Simulation summary

PBEsol+DMFT predicts that trigonal Co3Pt2 intermetallic in P-3m1, no. 164 (+1.5% biaxial (0001) strain at constant perpendicular cell length) has a largest lasting magnetic moment of any d shell in the paramagnetic regime of 1.245 Bohr magnetons, a max. instantaneous d moment of 1.785 Bohr magnetons and a quasiparticle mass enhancement factor m*/mb of 2.542.